1. AgPaO$_{3}$ (R$\bar{3}$c, No. 167): HSE06 hybrid DFT computed E$_{g}$ (direct) 4.02 eV